First-principles data

According to rev-vdW-DF2, Ir(CH₂CHCH₂)(CO)₂* dissociation into Ir(CH₂CHCH₂)(CO)* and CO* on Ir(100) has a transition-state Ir–C bond length for the bond being broken of 2.51 Å, a rigid-slab imaginary frequency at the first-order saddle point, given as a positive number of 95 cm⁻¹, a net QTAIM charge on the adsorbate in the transition state of -0.17 e and a ZPE correction to Ea,fwd of -0.01 eV.